Within r2SCAN+rVV10 with independent particles and HSE06's gap, where absorption reaches 1 per μm, rhombohedral CsGeI$_3$ (space group R3m, no. 160) is found to have a photon energy at α = 1 × 10⁴ cm⁻¹ of 1.19 eV.